| Crystal | Space group | System | Theory | Remark | Result |
|---|---|---|---|---|---|
| Bi₃SbS₃Te₃ | Pm | -1.6% uniaxial strain along [010] | ωB97X | - | theoretical minimum vertical band gap 4.802 eV |
| BaHfBi₂ | R-3m | -2% biaxial strain in the (0001) plane | PET-OMat-S (machine-learned potential) | - | total energy per atom referenced to zero strain 4.959 meV per atom; avg. in-plane stress (+ = tension) -1.126 GPa |
| Ba₄CoCuO₆ | C2/m | - | LDA+U | - | magnetization M 0.16 μB per atom |
| ZnCP₂ | C2/m | - | r2SCAN+rVV10 | - | average nearest-neighbor distance at the 2-coordinate Zn site 2.510 Å |
| RuPdZn₂ | Fm-3m | - | HISS | without LO-TO splitting | highest optical phonon frequency at Γ 226 cm-1 |
| Ga₃Al₂N₄Sb | R3m | - | HISS | - | average volume per atom 13.9 Å³ per atom |
| W₂NiAl₃ | R-3m | -3% uniaxial strain along [0001] | LAK | - | theoretical bandgap 0.00 eV |
| In3Al2P2As3 | Imm2 | +1.5% shear strain between [100] and [001] | PBEsol | - | total energy per atom referenced to zero strain 0.754 meV per atom; shear stress component 0.649 GPa |